CaGeTeSe (P2/m) / r²SCAN (remark: doubtful: the cell and its end members may not have kept one structure) / energy of mixing from CaGeTe2 and CaGeSe2 in the R-3m structure: 43.46 meV/atom